First-principles data

Na2PtH6 in Fm-3m, #225 by PET-OMAD-S+D3(BJ) (machine-learned potential) → E_f -0.40 eV/atom